Relaxed structures from a DFT study of interstitial O near the interface of amorphous HfO2 on amorphous SiO2

They can include metastable forms and reference structures, such as a clean host or a free molecule. Learned potentials proposed many of the starting structures, and made any amorphous part.

A periodic cell (Hf40O151Si35, charge +2), relaxed in r2SCAN:
226
Lattice="11 0 0 0 11 0 0 0 24.3671" pbc="T T T"
O 6.964 3.708 0.107
Hf 8.008 7.378 0.127
Si 7.943 2.404 0.195
Hf 3.242 10.781 0.219
O 0.733 8.696 0.494
O 1.148 3.278 0.57
Hf 4.318 7.645 0.88
O 6.991 1.277 0.956
O 9.276 2.838 1.066
Hf 10.594 4.668 1.137
O 1.552 0.28 1.281
O 6.234 8.056 1.259
Hf 10.76 10.331 1.269
O 8.714 5.837 1.437
O 9.017 8.733 1.405
Hf 7.242 10.103 1.488
O 3.939 0.908 1.861
O 3.336 9.277 1.892
O 9.034 0.18 1.975
Hf 2.193 2.128 2.056
O 0.649 5.932 2.291
O 4.198 3.402 2.488
O 3.462 6.738 2.471
Hf 5.658 1.979 2.646
O 5.797 10.812 2.915
O 0.206 1.564 2.994
O 7.378 3.041 2.969
O 0.21 9.159 2.964
Hf 9.257 1.931 3.078
Hf 7.901 5.001 3.139
O 9.827 4.176 3.225
Hf 1.66 7.688 3.187
O 7.571 9.232 3.337
O 1.615 3.567 3.404
Hf 9.347 8.338 3.428
Hf 3.696 10.49 3.487
Hf 4.017 5.101 3.62
O 5.987 5.538 3.588
O 2.563 1.062 3.941
Hf 0.412 5.045 4.316
O 8.341 6.704 4.268
O 8.203 0.656 4.375
O 10.948 7.158 4.429
O 2.758 8.797 4.489
O 5.448 1.706 4.62
O 2.222 6.033 4.596
Hf 6.652 10.211 4.839
Hf 1.128 2.052 4.972
O 10.002 2.384 5.189
O 4.655 10.264 5.231
O 3.94 3.923 5.317
O 9.331 9.14 5.342
O 7.625 4.468 5.424
O 6.156 8.264 5.409
O 4.523 6.347 5.541
Hf 6.594 6.304 5.616
O 0.308 0.247 5.758
O 1.323 3.916 5.825
O 10.205 5.336 6.026
Hf 9.223 0.394 6.069
Hf 4.155 8.424 6.08
Hf 9.917 7.371 6.235
Hf 4.527 2.23 6.284
Hf 9.061 3.688 6.52
Hf 2.825 5.231 6.528
O 2.482 1.649 6.626
O 7.332 10.709 6.699
O 8.103 6.855 7.014
O 0.523 8.194 7.139
O 8.454 1.878 7.206
Hf 0.874 10.223 7.321
O 2.786 9.764 7.423
O 3.281 7.075 7.473
O 4.95 0.634 7.551
O 5.987 2.938 7.561
O 5.145 8.869 7.839
O 9.81 10.362 7.845
O 3.479 3.776 7.949
O 1.306 5.637 7.943
O 5.926 5.829 8.039
O 0.144 3.11 8.071
Hf 6.833 1.021 8.227
Hf 1.958 2.332 8.437
O 8.916 4.341 8.452
Hf 1.752 7.543 8.731
O 0.872 0.595 8.868
Hf 7.883 6.11 8.905
Hf 4.097 10.393 8.95
Hf 10.922 4.747 9.149
Hf 5.229 4.068 9.17
O 9.892 6.62 9.173
Hf 5.03 7.468 9.226
O 3.386 1.325 9.497
O 0.494 9.043 9.639
O 6.179 10.514 9.602
O 8.562 1.195 9.711
O 7.043 7.711 9.719
O 3.279 8.525 9.67
Hf 10.112 10.823 9.731
O 3.995 5.849 9.879
O 6.057 2.252 10.045
O 6.969 4.683 10.154
O 1.494 3.7 10.352
O 1.187 6.34 10.398
Hf 8.033 2.974 10.611
O 9.159 9.324 10.737
O 9.935 3.766 10.872
Hf 10.484 7.684 10.876
O 4.082 3.685 10.965
Hf 7.118 9.393 11.009
O 5.213 8.371 11.224
O 3.948 10.63 11.246
Hf 4.311 1.721 11.333
Hf 2.813 5.233 11.291
O 10.714 0.936 11.563
O 8.956 6.646 11.759
Hf 0.413 2.903 11.873
Si 4.23 9.307 12.138
O 7.385 10.932 12.181
O 2.399 1.928 12.308
O 7.888 2.483 12.467
O 0.449 7.555 12.568
O 10.761 0.382 12.894
O 5.464 1.601 12.905
O 7.276 8.194 12.933
O 2.972 8.62 12.897
O 3.452 5.895 13.024
Si 7.032 1.224 13.076
Si 8.387 7 13.213
O 0.827 4.09 13.35
O 5.228 9.721 13.382
O 0.281 1.506 13.674
Si 2.015 1.325 13.765
O 2.263 10.795 13.919
O 7.692 5.775 14
Si 0.072 7.507 14.125
Si 6.183 8.644 14.118
O 9.467 7.72 14.194
Si 2.383 9.237 14.292
Si 4.317 6.035 14.39
O 5.385 7.276 14.366
O 7.441 0.932 14.607
O 9.561 4.118 14.622
O 5.014 4.584 14.6
Si 0.125 4.543 14.78
O 0.956 8.686 14.784
O 2.616 2.2 14.933
O 0.409 6.12 14.871
Si 8.244 4.853 15.228
O 7.068 9.361 15.258
O 3.405 9.112 15.525
O 7.126 3.836 15.807
O 3.51 6.315 15.782
Si 7.656 10.826 15.751
Si 5.511 3.86 15.972
O 0.641 3.849 16.121
O 4.906 2.365 16.154
O 9.208 10.869 16.234
Si 3.377 1.914 16.364
O 8.741 5.817 16.423
O 3.162 0.381 16.734
O 0.325 1.32 16.907
Si 3.385 9.819 16.984
O 6.808 0.207 17.062
O 4.909 4.68 17.244
Si 4.249 6.172 17.238
Si 0.931 2.793 17.314
O 5.543 7.129 17.434
Si 9.998 0.555 17.485
O 2.542 2.751 17.46
O 4.795 9.648 17.679
Si 8.907 5.742 18.027
O 2.333 9.094 17.96
Si 6.17 10.26 18.188
O 9.158 1.694 18.297
O 3.192 6.578 18.387
O 8.856 4.218 18.511
O 10.248 6.513 18.466
O 7.069 8.958 18.537
O 10.32 10.433 18.599
O 0.267 3.223 18.717
Si 6.487 7.451 18.716
O 7.701 6.442 18.778
Si 9.702 3.002 19.102
Si 2.577 7.931 19.076
O 5.92 0.147 19.494
O 1.189 7.585 19.741
Si 10.655 7.189 19.875
O 5.756 7.202 20.126
Si 9.831 10.134 20.121
O 3.535 8.479 20.28
O 9.825 8.528 20.272
O 8.361 10.714 20.457
Si 6.949 0.461 20.684
O 9.552 2.891 20.712
O 7.112 2.055 20.78
O 10.454 6.115 21.081
O 10.862 10.882 21.134
Si 4.597 7.616 21.156
Si 8.225 2.848 21.637
O 3.814 6.322 21.728
O 7.679 4.319 22.009
O 6.248 10.961 22.044
O 5.324 8.488 22.338
Si 0.372 0.344 22.587
O 0.925 1.886 22.578
Si 10.634 6.578 22.626
O 0.99 7.529 22.556
O 5.104 4.259 22.705
O 2.507 4.142 22.789
Si 3.78 5.179 22.892
O 1.68 10.308 22.935
Si 6.072 9.74 23.047
O 8.437 2.05 23.051
O 9.378 7.432 23.122
Si 6.595 4.648 23.178
Si 1.898 2.818 23.5
Si 1.55 8.69 23.491
O 6.704 6.179 23.608
O 10.783 5.36 23.693
O 10.373 0.032 23.791
O 3.135 8.652 23.844
O 7.465 9.367 23.797
O 3.025 1.811 24.105
O 3.849 5.963 24.3
O 5.211 10.264 24.342

A periodic cell (Hf40O151Si35, charge +2), relaxed in r2SCAN:
226
Lattice="11 0 0 0 11 0 0 0 24.3671" pbc="T T T"
O 6.989 3.453 0.075
Hf 8.079 7.364 0.13
Si 8.132 2.289 0.198
Hf 3.308 10.693 0.252
O 1.271 3.33 0.545
O 0.956 8.563 0.538
Hf 4.344 7.533 0.873
O 7.443 1.043 1.038
O 9.353 2.902 1.116
Hf 10.625 4.633 1.137
Hf 10.834 10.209 1.207
O 1.618 0.247 1.349
O 6.24 8.024 1.259
O 9 8.924 1.373
Hf 7.074 9.977 1.467
O 8.774 5.978 1.575
O 4.038 0.875 1.858
Hf 2.392 2.118 1.95
O 3.474 9.26 1.851
O 0.666 5.843 2.315
O 9.823 0.39 2.399
O 3.478 6.679 2.453
O 4.109 3.368 2.598
Hf 5.646 1.954 2.874
O 0.429 2.165 2.898
O 0.231 9.023 2.903
O 7.338 3.086 2.967
O 5.778 10.796 2.971
Hf 9.178 2.043 3.186
Hf 1.651 7.579 3.161
O 9.774 4.205 3.296
Hf 7.896 5.083 3.265
O 7.565 9.213 3.304
O 1.26 3.326 3.357
Hf 9.361 8.343 3.418
Hf 3.648 10.445 3.512
O 5.995 5.572 3.679
Hf 4.052 5.135 3.754
O 2.545 1.082 3.908
O 8.054 0.705 4.341
Hf 0.288 5.091 4.407
O 8.387 6.738 4.392
O 10.934 7.146 4.444
O 2.191 5.937 4.523
O 2.692 8.763 4.451
O 5.334 1.74 4.744
Hf 6.625 10.098 4.877
Hf 1.204 1.992 5.148
O 10.013 2.328 5.165
O 4.641 10.164 5.197
O 3.777 3.837 5.3
O 9.328 9.166 5.284
O 6.132 8.154 5.431
O 0.275 0.185 5.506
O 7.658 4.469 5.477
O 4.469 6.23 5.619
O 1.23 3.946 5.78
Hf 6.538 6.219 5.835
Hf 9.181 0.363 6.005
O 10.137 5.352 6.089
Hf 4.105 8.345 6.135
Hf 9.772 7.339 6.242
Hf 4.398 2.263 6.492
Hf 9.095 3.608 6.636
Hf 2.731 5.139 6.649
O 2.38 1.67 6.733
O 7.319 10.634 6.688
Hf 0.889 9.986 6.946
O 8.378 1.821 7.143
O 8.036 6.873 7.131
O 0.437 8.012 7.139
O 2.821 9.684 7.214
O 3.104 7.029 7.435
O 4.9 0.551 7.509
O 5.94 2.892 7.656
O 9.873 10.349 7.681
O 3.468 3.736 7.939
O 5.08 8.733 7.872
O 10.989 3.064 7.957
O 1.231 5.525 8.043
O 5.865 5.799 8.055
Hf 6.779 0.962 8.251
O 1.078 0.162 8.487
O 8.787 4.261 8.501
Hf 1.618 2.071 8.773
Hf 1.648 7.43 8.826
Hf 3.985 10.355 8.908
Hf 7.798 6.056 9.02
Hf 10.821 4.655 9.241
Hf 5.101 4.026 9.282
O 9.793 6.508 9.285
Hf 4.916 7.407 9.36
O 3.354 1.294 9.489
O 3.177 8.518 9.629
O 0.411 8.93 9.633
O 6.06 10.448 9.578
Hf 10.227 10.771 9.59
O 8.462 1.101 9.657
O 6.947 7.636 9.829
O 3.825 5.806 9.929
O 5.954 2.193 10.085
O 6.864 4.639 10.211
O 0.248 1.351 10.32
O 1.391 3.646 10.278
O 1.073 6.315 10.525
Hf 7.956 2.899 10.587
O 9.098 9.359 10.657
O 9.817 3.713 10.902
Hf 10.391 7.706 10.942
O 3.97 3.635 11.025
Hf 7.083 9.408 11
O 5.123 8.358 11.285
O 3.854 10.591 11.264
Hf 4.213 1.662 11.392
Hf 2.591 5.092 11.437
Hf 0.236 2.632 11.878
O 8.954 6.666 11.925
Si 4.176 9.317 12.21
O 7.282 10.952 12.153
O 2.32 1.847 12.326
O 7.784 2.492 12.454
O 0.342 7.99 12.604
O 10.608 0.986 12.886
O 5.379 1.591 12.953
O 1.008 4.282 12.975
O 3.458 5.916 12.997
O 7.266 8.256 12.989
O 2.951 8.66 13.039
Si 6.954 1.232 13.074
Si 8.385 7.091 13.357
O 5.202 9.772 13.413
Si 1.937 1.365 13.831
O 0.3 1.812 13.919
O 2.047 10.818 14.027
Si 0.056 7.66 14.149
O 9.634 4.164 14.223
O 7.705 5.89 14.188
Si 6.148 8.696 14.154
O 9.452 7.829 14.342
Si 0.219 4.599 14.409
Si 4.311 6.058 14.355
O 5.351 7.323 14.383
Si 2.362 9.301 14.422
O 7.416 0.941 14.587
O 5.056 4.63 14.578
O 0.434 6.17 14.604
O 2.765 2.21 14.885
O 1.008 8.647 14.992
Si 8.394 4.755 15.127
O 7.021 9.4 15.318
O 3.453 9.288 15.613
O 7.208 3.807 15.723
O 3.449 6.313 15.722
O 0.691 3.873 15.766
Si 7.625 10.876 15.759
Si 5.593 3.938 15.949
O 4.921 2.49 16.266
O 9.168 10.937 16.271
Si 3.379 2.032 16.384
O 9.158 5.399 16.397
O 3.078 0.532 16.864
O 0.277 1.466 16.855
O 6.761 0.317 17.042
Si 0.868 2.98 17.1
Si 3.356 9.968 17.082
O 5.08 4.876 17.19
Si 4.194 6.249 17.169
O 2.47 2.952 17.361
O 5.285 7.429 17.395
Si 9.982 0.683 17.463
O 4.711 9.911 17.891
Si 8.907 5.728 17.951
O 2.324 9.111 17.983
O 7.595 6.595 18.102
Si 6.161 10.433 18.229
O 9.135 1.83 18.273
O 3.092 6.513 18.327
O 0.125 3.542 18.429
O 10.165 6.566 18.499
Si 6.435 7.576 18.526
O 7.02 9.09 18.536
O 10.363 10.582 18.591
O 8.67 4.373 18.797
Si 2.571 7.894 19.034
Si 9.675 3.149 19.061
O 6.054 0.354 19.529
O 1.193 7.585 19.752
Si 10.649 7.229 19.874
O 5.902 7.146 20.003
Si 9.918 10.201 20.099
O 3.608 8.377 20.206
O 9.855 8.596 20.244
O 8.48 10.806 20.507
Si 7.077 0.561 20.731
O 9.737 2.92 20.681
O 7.266 2.142 20.908
Si 4.726 7.552 21.034
O 10.439 6.16 21.092
O 0.011 10.857 21.118
Si 8.466 2.881 21.683
O 3.985 6.254 21.661
O 7.913 4.333 22.135
O 6.354 10.992 22.057
O 5.419 8.483 22.202
Si 0.469 0.293 22.585
O 1.026 1.832 22.609
Si 10.695 6.561 22.634
O 1.089 7.454 22.558
O 2.644 4.069 22.709
O 5.254 4.208 22.661
Si 3.917 5.114 22.816
Si 6.132 9.714 22.971
O 1.771 10.246 22.98
O 8.733 2.042 23.071
Si 6.725 4.532 23.229
O 9.497 7.465 23.193
Si 1.992 2.808 23.486
Si 1.687 8.599 23.485
O 10.791 5.323 23.691
O 6.819 6.042 23.762
O 3.281 8.585 23.797
O 7.474 9.27 23.758
O 10.44 10.947 23.757
O 3.086 1.797 24.173
O 3.926 5.88 24.239
O 5.295 10.266 24.297

A periodic cell (Hf40O151Si35, charge +2), relaxed in r2SCAN:
226
Lattice="11 0 0 0 11 0 0 0 24.3671" pbc="T T T"
O 6.988 3.454 0.075
Hf 8.079 7.364 0.13
Si 8.13 2.289 0.198
Hf 3.307 10.693 0.252
O 1.27 3.33 0.544
O 0.955 8.563 0.538
Hf 4.343 7.533 0.873
O 7.441 1.044 1.038
O 9.352 2.902 1.116
Hf 10.625 4.633 1.137
Hf 10.833 10.209 1.206
O 1.617 0.247 1.348
O 6.239 8.024 1.259
O 8.999 8.924 1.373
Hf 7.073 9.976 1.467
O 8.773 5.978 1.575
O 4.037 0.875 1.857
Hf 2.392 2.118 1.949
O 3.473 9.26 1.85
O 0.665 5.844 2.315
O 9.822 0.39 2.398
O 3.478 6.679 2.452
O 4.109 3.368 2.597
Hf 5.645 1.954 2.873
O 0.428 2.165 2.897
O 0.23 9.024 2.902
O 7.337 3.087 2.967
O 5.778 10.796 2.97
Hf 9.177 2.043 3.186
Hf 1.651 7.579 3.16
O 9.774 4.205 3.296
Hf 7.896 5.084 3.264
O 7.564 9.213 3.304
O 1.259 3.325 3.356
Hf 9.361 8.343 3.418
Hf 3.647 10.444 3.511
O 5.994 5.572 3.679
Hf 4.051 5.135 3.753
O 2.544 1.082 3.907
O 8.053 0.705 4.341
Hf 0.287 5.092 4.407
O 8.387 6.738 4.392
O 10.934 7.146 4.444
O 2.191 5.937 4.522
O 2.691 8.763 4.451
O 5.333 1.74 4.744
Hf 6.624 10.098 4.877
Hf 1.203 1.992 5.147
O 10.012 2.328 5.164
O 4.64 10.164 5.196
O 3.777 3.837 5.3
O 9.328 9.166 5.284
O 6.131 8.154 5.431
O 0.275 0.185 5.505
O 7.657 4.469 5.477
O 4.468 6.23 5.618
O 1.23 3.946 5.78
Hf 6.537 6.219 5.835
Hf 9.18 0.363 6.004
O 10.136 5.352 6.089
Hf 4.104 8.345 6.135
Hf 9.771 7.339 6.241
Hf 4.397 2.263 6.49
Hf 9.094 3.608 6.635
Hf 2.731 5.139 6.648
O 2.379 1.67 6.732
O 7.318 10.634 6.688
Hf 0.888 9.986 6.945
O 8.377 1.821 7.143
O 8.036 6.873 7.13
O 0.436 8.012 7.139
O 2.82 9.684 7.214
O 3.103 7.029 7.434
O 4.9 0.551 7.509
O 5.939 2.892 7.655
O 9.872 10.349 7.681
O 3.467 3.736 7.939
O 5.08 8.733 7.871
O 10.989 3.064 7.957
O 1.23 5.525 8.042
O 5.864 5.799 8.054
Hf 6.778 0.962 8.25
O 1.077 0.162 8.486
O 8.786 4.261 8.5
Hf 1.617 2.071 8.772
Hf 1.647 7.43 8.825
Hf 3.984 10.355 8.908
Hf 7.797 6.056 9.02
Hf 10.82 4.655 9.24
Hf 5.1 4.026 9.281
O 9.793 6.508 9.284
Hf 4.915 7.407 9.36
O 3.353 1.294 9.489
O 3.177 8.518 9.628
O 0.41 8.93 9.633
O 6.059 10.448 9.577
Hf 10.227 10.771 9.589
O 8.461 1.101 9.656
O 6.946 7.635 9.829
O 3.824 5.805 9.928
O 5.953 2.193 10.084
O 6.864 4.639 10.21
O 0.248 1.351 10.319
O 1.391 3.646 10.277
O 1.072 6.315 10.525
Hf 7.956 2.898 10.586
O 9.097 9.359 10.656
O 9.816 3.713 10.901
Hf 10.39 7.706 10.942
O 3.969 3.635 11.025
Hf 7.082 9.408 11
O 5.122 8.359 11.285
O 3.854 10.591 11.264
Hf 4.213 1.662 11.392
Hf 2.59 5.092 11.437
Hf 0.235 2.632 11.877
O 8.954 6.666 11.925
Si 4.175 9.317 12.209
O 7.282 10.952 12.153
O 2.319 1.847 12.325
O 7.783 2.492 12.453
O 0.342 7.991 12.604
O 10.607 0.985 12.886
O 5.378 1.591 12.953
O 1.007 4.281 12.974
O 3.458 5.916 12.996
O 7.266 8.256 12.989
O 2.951 8.66 13.039
Si 6.953 1.232 13.074
Si 8.385 7.091 13.357
O 5.201 9.772 13.413
Si 1.936 1.365 13.831
O 0.299 1.812 13.918
O 2.047 10.818 14.027
Si 0.055 7.661 14.149
O 9.634 4.164 14.223
O 7.704 5.891 14.188
Si 6.148 8.696 14.154
O 9.451 7.829 14.342
Si 0.218 4.599 14.409
Si 4.311 6.058 14.355
O 5.351 7.323 14.383
Si 2.361 9.301 14.422
O 7.415 0.941 14.586
O 5.056 4.63 14.578
O 0.433 6.17 14.602
O 2.764 2.211 14.885
O 1.007 8.647 14.992
Si 8.394 4.755 15.127
O 7.02 9.4 15.318
O 3.452 9.288 15.613
O 7.208 3.807 15.722
O 3.448 6.314 15.721
O 0.691 3.874 15.766
Si 7.624 10.876 15.759
Si 5.593 3.938 15.949
O 4.92 2.49 16.266
O 9.167 10.938 16.27
Si 3.378 2.033 16.384
O 9.157 5.399 16.397
O 3.077 0.532 16.863
O 0.276 1.466 16.855
O 6.761 0.318 17.042
Si 0.868 2.981 17.1
Si 3.355 9.968 17.081
O 5.079 4.877 17.189
Si 4.193 6.249 17.169
O 2.47 2.952 17.36
O 5.284 7.429 17.395
Si 9.981 0.684 17.462
O 4.71 9.911 17.891
Si 8.907 5.728 17.951
O 2.323 9.111 17.983
O 7.595 6.595 18.102
Si 6.16 10.433 18.229
O 9.134 1.831 18.273
O 3.092 6.514 18.326
O 0.124 3.542 18.429
O 10.164 6.566 18.498
Si 6.435 7.576 18.526
O 7.018 9.09 18.536
O 10.362 10.582 18.59
O 8.669 4.374 18.798
Si 2.57 7.894 19.034
Si 9.675 3.149 19.061
O 6.053 0.354 19.529
O 1.193 7.584 19.752
Si 10.648 7.228 19.874
O 5.901 7.146 20.002
Si 9.918 10.201 20.099
O 3.607 8.377 20.205
O 9.855 8.596 20.244
O 8.479 10.806 20.507
Si 7.076 0.561 20.731
O 9.736 2.919 20.681
O 7.265 2.142 20.908
Si 4.725 7.552 21.033
O 10.438 6.16 21.092
O 0.011 10.857 21.117
Si 8.465 2.881 21.683
O 3.984 6.254 21.661
O 7.913 4.333 22.135
O 6.353 10.992 22.057
O 5.418 8.483 22.202
Si 0.469 0.292 22.585
O 1.026 1.832 22.608
Si 10.694 6.56 22.634
O 1.088 7.454 22.558
O 2.644 4.069 22.709
O 5.254 4.208 22.66
Si 3.916 5.113 22.816
Si 6.131 9.714 22.97
O 1.771 10.245 22.98
O 8.731 2.042 23.071
Si 6.724 4.533 23.229
O 9.497 7.465 23.193
Si 1.991 2.807 23.485
Si 1.686 8.598 23.485
O 10.79 5.323 23.691
O 6.818 6.042 23.761
O 3.28 8.584 23.796
O 7.473 9.27 23.758
O 10.439 10.946 23.756
O 3.086 1.797 24.173
O 3.925 5.879 24.239
O 5.294 10.265 24.297

A periodic cell (Hf40O151Si35, charge +2), relaxed in r2SCAN:
226
Lattice="11 0 0 0 11 0 0 0 24.3671" pbc="T T T"
O 6.998 3.704 0.119
Hf 8.028 7.375 0.135
Si 7.97 2.395 0.207
Hf 3.278 10.754 0.218
O 0.783 8.683 0.516
O 1.184 3.278 0.583
O 7.01 1.265 0.949
Hf 4.343 7.618 0.88
O 9.294 2.826 1.09
Hf 10.591 4.639 1.133
O 1.582 0.257 1.276
O 6.253 8.048 1.256
Hf 10.781 10.321 1.282
O 9.04 8.73 1.398
O 8.728 5.833 1.454
Hf 7.252 10.093 1.479
O 3.958 0.885 1.867
O 3.381 9.266 1.875
O 9.043 0.163 1.974
Hf 2.212 2.092 2.054
O 0.657 5.883 2.293
O 4.165 3.381 2.504
O 3.459 6.718 2.461
Hf 5.652 1.962 2.663
O 5.813 10.798 2.915
O 0.203 1.52 2.955
O 7.376 3.02 2.972
O 0.215 9.137 2.971
Hf 9.243 1.902 3.093
O 9.821 4.149 3.234
Hf 7.904 4.981 3.154
Hf 1.655 7.655 3.189
O 7.569 9.192 3.317
Hf 9.348 8.311 3.417
O 1.561 3.489 3.455
Hf 3.708 10.458 3.487
Hf 4.023 5.097 3.629
O 5.986 5.526 3.587
O 2.543 1.011 3.922
Hf 0.387 5.025 4.317
O 8.347 6.68 4.284
O 8.187 0.62 4.366
O 10.937 7.126 4.415
O 2.763 8.764 4.472
O 5.407 1.7 4.618
O 2.214 5.993 4.583
Hf 6.658 10.162 4.833
Hf 1.115 1.97 4.98
O 10.004 2.333 5.171
O 4.663 10.228 5.225
O 3.919 3.908 5.309
O 9.312 9.107 5.329
O 7.63 4.444 5.411
O 6.15 8.225 5.411
O 4.507 6.324 5.543
Hf 6.579 6.27 5.626
O 0.299 0.173 5.722
O 1.321 3.891 5.812
O 10.203 5.299 6.027
Hf 9.215 0.344 6.074
Hf 4.145 8.403 6.099
Hf 9.879 7.329 6.223
Hf 4.501 2.216 6.305
Hf 9.056 3.631 6.521
Hf 2.835 5.216 6.547
O 2.472 1.644 6.592
O 7.308 10.666 6.692
O 8.07 6.821 7.014
O 0.505 8.089 7.12
O 8.414 1.839 7.17
Hf 0.824 10.125 7.301
O 2.767 9.721 7.396
O 4.912 0.596 7.54
O 3.255 7.045 7.475
O 5.966 2.904 7.582
O 9.796 10.343 7.81
O 0.08 3.1 7.924
O 3.466 3.729 7.921
O 5.123 8.81 7.863
O 1.305 5.577 7.956
O 5.872 5.792 8.046
Hf 6.802 0.975 8.217
Hf 1.896 2.287 8.428
O 8.858 4.298 8.428
O 0.862 0.557 8.75
Hf 1.728 7.48 8.757
Hf 7.832 6.065 8.897
Hf 4.056 10.35 8.94
Hf 10.865 4.708 9.119
Hf 5.168 4.027 9.192
O 9.84 6.564 9.175
Hf 4.982 7.412 9.267
O 3.334 1.28 9.484
O 0.476 9 9.571
O 6.133 10.474 9.596
O 8.469 1.162 9.67
O 3.247 8.488 9.676
O 7.006 7.648 9.751
Hf 10.101 10.857 9.764
O 3.903 5.803 9.903
O 5.98 2.215 10.058
O 1.437 3.606 10.215
O 6.918 4.646 10.153
O 1.119 6.289 10.432
Hf 7.979 2.936 10.594
O 9.113 9.304 10.676
O 9.873 3.752 10.811
Hf 10.445 7.698 10.854
O 3.999 3.628 10.971
Hf 7.095 9.373 10.999
O 5.195 8.335 11.248
O 10.824 0.926 11.276
Hf 4.256 1.668 11.324
Hf 2.713 5.142 11.335
O 3.909 10.581 11.255
Hf 0.328 2.75 11.73
O 9.014 6.646 11.856
Si 4.231 9.281 12.167
O 7.358 10.927 12.155
O 2.318 1.872 12.334
O 7.809 2.483 12.452
O 0.427 7.849 12.527
O 5.405 1.559 12.902
O 3.485 5.861 12.985
O 7.307 8.212 12.969
O 3.023 8.574 12.988
Si 6.981 1.206 13.058
O 0.95 4.072 13.153
Si 8.44 7.052 13.293
O 5.25 9.723 13.386
O 10.473 1.728 13.531
Si 2.125 1.329 13.831
O 2.398 10.793 13.955
O 7.743 5.859 14.129
Si 0.12 7.603 14.082
Si 6.194 8.649 14.139
O 0.41 1.18 14.253
O 9.519 7.792 14.262
O 9.62 4.121 14.356
Si 4.331 6.023 14.356
O 5.386 7.278 14.368
Si 2.469 9.236 14.372
Si 0.202 4.55 14.539
O 7.4 0.926 14.589
O 5.061 4.592 14.605
O 0.478 6.128 14.625
O 2.808 2.252 14.909
O 1.043 8.68 14.86
Si 8.371 4.789 15.181
O 7.058 9.371 15.297
O 3.487 9.174 15.618
O 3.457 6.302 15.709
O 7.2 3.847 15.797
Si 7.631 10.856 15.76
O 0.665 3.839 15.904
Si 5.582 3.929 15.998
O 4.95 2.459 16.307
O 9.178 10.951 16.261
Si 3.41 2 16.417
O 9.115 5.521 16.407
O 3.089 0.472 16.768
O 0.297 1.414 16.939
O 6.774 0.271 17.053
Si 3.363 9.915 17.059
Si 0.89 2.92 17.217
O 5.016 4.85 17.221
Si 4.165 6.246 17.183
O 2.5 2.877 17.422
O 5.284 7.393 17.42
Si 9.963 0.654 17.505
O 4.712 9.879 17.865
Si 8.904 5.753 17.988
O 2.307 9.111 17.971
O 7.56 6.545 18.214
Si 6.154 10.397 18.242
O 9.133 1.821 18.293
O 3.048 6.529 18.317
O 10.155 6.604 18.517
O 0.173 3.461 18.56
Si 6.403 7.547 18.588
O 7.004 9.055 18.562
O 10.294 10.534 18.62
O 8.719 4.357 18.765
Si 2.548 7.91 19.05
Si 9.676 3.121 19.115
O 5.993 0.32 19.53
O 1.168 7.631 19.766
Si 10.631 7.247 19.91
O 5.849 7.14 20.055
Si 9.852 10.199 20.147
O 3.592 8.396 20.206
O 9.818 8.595 20.303
O 8.402 10.796 20.517
Si 7.002 0.56 20.743
O 9.655 2.908 20.729
O 7.181 2.148 20.85
O 10.445 6.148 21.094
Si 4.68 7.575 21.088
O 10.924 10.905 21.143
Si 8.339 2.9 21.677
O 3.909 6.294 21.707
O 6.285 0.015 22.076
O 7.804 4.37 22.07
O 5.385 8.513 22.237
Si 0.419 0.34 22.606
O 0.972 1.88 22.603
Si 10.657 6.569 22.645
O 1.025 7.5 22.579
O 5.178 4.237 22.685
O 2.571 4.124 22.787
Si 3.851 5.157 22.875
O 1.72 10.29 22.949
Si 6.106 9.741 23.016
O 8.525 2.071 23.077
Si 6.653 4.651 23.189
O 9.417 7.436 23.154
Si 1.946 2.817 23.517
Si 1.589 8.667 23.505
O 6.715 6.184 23.618
O 10.791 5.33 23.688
O 10.412 0.012 23.799
O 3.179 8.621 23.832
O 7.486 9.352 23.784
O 3.061 1.804 24.134
O 3.902 5.936 24.286
O 5.237 10.239 24.319
